{"compound": "ferroelectric orthorhombic HfO₂", "system": "Lu on the Hf site, charge +1, spin 1, about C1 symmetry, nucleus: O with 3 Hf at 2.07 to 2.17 Å, 2.73 Å from the atom with the most spin", "method": "DD-PBE0 on HSE06 geometries", "remark": "a lower, rearranged state exists; the electron may be partly the host's own", "¹⁷O isotropic hyperfine coupling constant [MHz]": -3.29, "axial component of the ¹⁷O hyperfine tensor, (A∥ − A_iso)/2 [MHz]": -4.21, "eQV_zz/h at the ¹⁷O nucleus [MHz]": 0.90, "Voronoi spin population of the atom [electrons]": 0.048}